Simulation summary

compound & space group & system & experiment & functional & result \\
\hline
MnCu5Sb & P4/mmm, tetragonal & - & - & SCAN & density of states within about 0.2 eV of the Fermi level 0.386 states/eV per atom; spin polarisation near the Fermi level -15.24 %; largest spin moment on one atom 3.834 μB \\
face-centered cubic elemental rhodium & - & +1% biaxial strain in the (110) plane & - & PBEsol & density of states within about 0.2 eV of the Fermi level 1.335 states/eV per atom; mean Fermi velocity 5.992 10⁵ m/s; energy relative to the unstrained cell 5.225 meV/atom; mean in-plane stress, positive in tension 6.019 GPa \\
BaScB2O6 & R-3, rhombohedral & -1% uniaxial strain along [1-100] & - & PBEsol & density of states within about 0.2 eV of the Fermi level 0.566 states/eV per atom; energy relative to the unstrained cell 0.550 meV/atom; uniaxial stress, positive in tension -1.171 GPa \\
TaRh2 & Immm, orthorhombic & - & - & HSE06 & density of states within about 0.2 eV of the Fermi level 0.612 states/eV per atom; mean Fermi velocity 4.282 10⁵ m/s \\
Au5Zn3 & P4/mmm & +0.5% biaxial strain in the (001) plane & - & r²SCAN+D4 & density of states within about 0.2 eV of the Fermi level 0.222 states/eV per atom; energy relative to the unstrained cell 0.255 meV/atom; mean in-plane stress, positive in tension 0.482 GPa \\
Mn5GaAl4 & P4/mmm, tetragonal & - & - & LAK & density of states within about 0.2 eV of the Fermi level 0.484 states/eV per atom; spin polarisation near the Fermi level -44.42 %; largest spin moment on one atom 3.493 μB \\
Zr3Pt2Si4 & C2/m, monoclinic & +1.5% biaxial strain in the (010) plane & - & r²SCAN & density of states within about 0.2 eV of the Fermi level 0.280 states/eV per atom; energy relative to the unstrained cell 5.476 meV/atom; mean in-plane stress, positive in tension 3.336 GPa \\
Pd2Cd & C2/m & on the lattice of Pd2In & - & PBEsol & density of states within about 0.2 eV of the Fermi level 0.472 states/eV per atom; shear modulus (Hill average) 44.84 GPa; Young's modulus (Hill average) 121.4 GPa; Poisson's ratio (Hill average) 0.354; longitudinal speed of sound in a polycrystal 4.216 km/s; transverse speed of sound in a polycrystal 2.005 km/s \\
MnGe2 & I4/mmm & - & - & LDA & density of states within about 0.2 eV of the Fermi level 0.468 states/eV per atom; mean Fermi velocity 3.351 10⁵ m/s; spin polarisation near the Fermi level 70.03 %; largest spin moment on one atom 1.065 μB \\
BaIrO2 & Cmcm & - & - & r²SCAN & density of states within about 0.2 eV of the Fermi level 0.406 states/eV per atom \\
W2TaSe4Te2 & P3m1, trigonal & - & - & rVV10 & density of states within about 0.2 eV of the Fermi level 0.555 states/eV per atom \\
MgSc4Al5 & P4/mmm, tetragonal & - & - & PBEsol & density of states within about 0.2 eV of the Fermi level 0.573 states/eV per atom \\
Cr2Mn3Al & P4/mmm, tetragonal & at 2.5 GPa & - & rMS-RPBEl & density of states within about 0.2 eV of the Fermi level 0.478 states/eV per atom \\
HfW3N2 & P4mm, tetragonal & - & - & r²SCAN & density of states within about 0.2 eV of the Fermi level 0.301 states/eV per atom; shear modulus (Hill average) 171.5 GPa; Young's modulus (Hill average) 436.1 GPa; elastic constant C11 544.1 GPa; elastic constant C12 233.5 GPa; elastic constant C13 189.8 GPa \\
FeCo4Sn5 & P4/mmm, tetragonal & on the lattice of FeCo4Ga5 & - & r²SCAN+rVV10 & density of states within about 0.2 eV of the Fermi level 0.716 states/eV per atom \\
CoPd4Zn & P4/mmm, tetragonal & at 3 GPa & - & PBEsol+SOC & density of states within about 0.2 eV of the Fermi level 0.776 states/eV per atom; largest spin moment on one atom 2.012 μB; largest orbital moment on one atom, in size 0.101 μB \\
dhcp Co & P63/mmc & - & Co (phase not stated): ordered moment = 1.71 μB (for Co, net of 3d and 4s parts, neutron diffraction) & MS0 & density of states within about 0.2 eV of the Fermi level 0.440 states/eV per atom; mean Fermi velocity 5.321 10⁵ m/s; spin polarisation near the Fermi level -29.17 %; largest spin moment on one atom 1.924 μB \\
Au6CdSb & Pmm2, orthorhombic & - & - & PBEsol & density of states within about 0.2 eV of the Fermi level 0.258 states/eV per atom \\
gamma-TiAl & P4/mmm & +4.5% shear strain between [110] and [001] & - & HSE03 & density of states within about 0.2 eV of the Fermi level 0.614 states/eV per atom; mean Fermi velocity 4.977 10⁵ m/s; energy relative to the unstrained cell 12.91 meV/atom; shear stress 5.688 GPa \\
SrPdGa & P-62m, hexagonal & - & - & PBEsol & density of states within about 0.2 eV of the Fermi level 0.543 states/eV per atom; shear modulus (Hill average) 22.47 GPa; Young's modulus (Hill average) 60.30 GPa; elastic constant C11 79.61 GPa; elastic constant C12 48.33 GPa; elastic constant C13 55.20 GPa \\
HfTaZr2Ge2 & P4mm, tetragonal & - & - & LDA & density of states within about 0.2 eV of the Fermi level 0.627 states/eV per atom \\
Cd3HgTe4 & Pm-3m, cubic & - & - & WC & density of states within about 0.2 eV of the Fermi level 0.486 states/eV per atom \\
Mg5Hg3 & Cmmm & - & - & BEEF-vdW & density of states within about 0.2 eV of the Fermi level 0.336 states/eV per atom \\
Co4Rh5Zn & P4/mmm, tetragonal & - & - & PBEsol & density of states within about 0.2 eV of the Fermi level 1.490 states/eV per atom; spin polarisation near the Fermi level -2.44 %; largest spin moment on one atom 1.564 μB \\